Computed values

Crystal & Case & Functional & Remark & out-of-plane electric field in the film (negative when opposite to the polarization) [MV/cm] \\
\hline
short-circuited Cu(111)/ZrO$_{2}$(001)/Cu(111) capacitor with a polar Pca2_1 film & MFM stack with abrupt interfaces, single-domain FE of 8 cation layers, FCC copper strained to the FE lattice, P counted from nonpolar cubic fluorite & r²SCAN+rVV10 & not checked against measurements & 4.1 \\
short-circuited Mo(110)/Hf$_{0.5}$Zr$_{0.5}$O$_{2}$(001)/Mo(110) capacitor with a polar Pca2_1 film & 8 cation planes thick, ordered alloy, bcc Mo strained to fit the film, abrupt single-domain model, polarization counted from cubic fluorite, with Zr in place of all the outermost cations at its top interface, polarized away from the top interface & RPBE on r²SCAN+rVV10 geometries & not checked against measurements & -1.6 \\
short-circuited TiN(111)/ZrO$_{2}$(001)/TiN(111) capacitor with a polar Pca2_1 film and Ti-terminated electrodes & 8 cation planes thick, rock-salt TiN strained to fit the film, abrupt single-domain model, polarization counted from cubic fluorite, with 1/2 F added for each outermost cation at its top interface, polarized toward the top interface & r²SCAN+rVV10 & not checked against measurements & -0.2 \\
shorted parallel-plate capacitor made of (0001)-oriented WZ Al$_{0.67}$Sc$_{0.33}$N and (111)-oriented, titanium-terminated TiN electrodes & 8 cation layers, zigzag-chain ordered alloy, rock-salt TiN lattice-matched to the film, abrupt monodomain, interfacial electrode metal plane at the top interface substituted by Nb, polarization directed away from the top interface & r²SCAN+rVV10 & not checked against measurements; the electrode is strained by up to 5.6% & 5.9 \\
tetragonal (P4mm) PbTiO$_{3}$(001) sandwiched between short-circuited Au(001) electrodes & 17 cation planes thick, TiO$_{2}$-terminated, fcc Au electrodes strained to the film, abrupt single-domain model & TASK on r²SCAN+rVV10 geometries & not checked against measurements; the electrode is strained by up to 5.7%; sensitive to the k-mesh; a band edge is near the Fermi level in r2SCAN+rVV10, so carriers may spill into the film & -3.3 \\
short-circuited TiN(111)/Hf$_{0.5}$Zr$_{0.5}$O$_{2}$(001)/TiN(111) capacitor with a polar Pca2_1 film and Ti-terminated electrodes & thickness 8 cation planes, ordered alloy, rock-salt TiN strained to the film's in-plane lattice, abrupt single-domain, P relative to the cubic fluorite reference, Nb in place of the metal of the top interface's first electrode plane, P oriented away from the top interface & r²SCAN+rVV10 & not checked against measurements; the film became distorted at an interface & -3.5 \\
short-circuited Ru(0001)/Hf$_{0.5}$Zr$_{0.5}$O$_{2}$(111)/Ru(0001) capacitor with a polar Pca2_1 film & 6 cation planes thick, ordered alloy, hcp Ru strained to fit the film, abrupt single-domain model, polarization counted from cubic fluorite, with Hf in place of all the outermost cations at its top interface, polarized toward the top interface & LDA on r²SCAN+rVV10 geometries & not checked against measurements & 0.6 \\
a shorted capacitor of tetragonal (P4mm) BaTiO3 (001) on SrO-ended SrRuO3(001) and under Au(001) & 17 cation planes thick, ending in TiO2, cubic perovskite SrRuO3 and fcc Au strained to fit the film, abrupt single-domain model, polarized away from the top interface, reached by spontaneous reversal from the opposite polarity & RPBE on r²SCAN+rVV10 geometries & not checked against measurements; sensitive to the k-mesh; a band edge is near the Fermi level in r2SCAN+rVV10, so carriers may spill into the film & -0.2 \\
a shorted capacitor of polar (Pca21) ZrO2 (111) between Ru(0001) electrodes & 6 cation planes thick, hcp Ru strained to fit the film, abrupt single-domain model, polarization counted from cubic fluorite, with 1/2 O removed and 1/2 F added for each outermost cation at its top interface, polarized toward the top interface & PBEsol on r²SCAN+rVV10 geometries & not checked against measurements & 0.8 \\
FE Hf$_{0.5}$Zr$_{0.5}$O$_{2}$(111) (Pca2_1) between (111)-oriented platinum plates with no voltage across them & 6 cation planes thick, ordered alloy, fcc Pt strained to fit the film, abrupt single-domain model, polarization counted from cubic fluorite, with Ta in place of all the outermost cations and 1/2 O added for each outermost cation at its top interface, polarized away from the top interface & PBEsol on r²SCAN+rVV10 geometries & not checked against measurements; an electrode reconstructed & 3.2 \\
short-circuited W(110)/ZrO$_{2}$(001)/W(110) capacitor with a polar Pca2_1 film & 8 cation planes thick, bcc W strained to fit the film, abrupt single-domain model, polarization counted from cubic fluorite, with 1/2 N added for each outermost cation at its top interface, polarized away from the top interface & r²SCAN+rVV10 & not checked against measurements & 2.3 \\
shorted parallel-plate capacitor made of (0001)-oriented WZ Zn$_{0.67}$Mg$_{0.33}$O and (111)-oriented, titanium-terminated TiC electrodes & single-domain film of 8 cation layers, zigzag-chain ordering of the minority cation, NaCl-type TiC coherently strained to the film & PBEsol on r²SCAN+rVV10 geometries & not checked against measurements; the electrode is strained by up to 6.1%; an interface reacted; carriers spilled into the film in r2SCAN+rVV10, so barriers and fields reflect a pinned band edge, not the interface & 5.5 \\
WZ ZnO(0001) between Mo-terminated MoN(0001) plates with no voltage across them & 8 cation planes thick, NiAs-type MoN strained to fit the film, single domain & r²SCAN+rVV10 & not checked against measurements; an interface reacted; a band edge is near the Fermi level in r2SCAN+rVV10, so carriers may spill into the film & -1.2 \\
short-circuited metal-insulator-metal stack (metal: Ta(110), insulator: wurtzite Zn$_{0.67}$Mg$_{0.33}$O(0001)) & 8 cation planes, ordered alloy with the minority cation along zigzag chains, strained bcc Ta electrodes (film lattice), single ferroelectric domain & PBEsol on r²SCAN+rVV10 geometries & not checked against measurements; an interface reacted; carriers spilled into the film in r2SCAN+rVV10, so barriers and fields reflect a pinned band edge, not the interface & 0.2 \\
a shorted capacitor of polar (Pca21) HfO2 (001) between W(110) electrodes & 8 cation planes thick, bcc W strained to fit the film, abrupt single-domain model, polarization counted from cubic fluorite, with 1/2 O added and 1/2 H added for each outermost cation at its top interface, polarized away from the top interface & TASK on r²SCAN+rVV10 geometries & not checked against measurements & 1.6 \\
short-circuited metal-insulator-metal stack (metal: Ir(111), insulator: wurtzite Ga$_{0.67}$Sc$_{0.33}$N(0001)) & monodomain ferroelectric 8 cation layers thick, fcc Ir strained to be commensurate with it, less abundant cation ordered into zigzag chains, sharp interfaces & LDA on r²SCAN+rVV10 geometries & not checked against measurements & 2.5 \\